1. Al6N5P (space group P31m): DFT (r2SCAN) calculated minimum direct energy gap 3.896 eV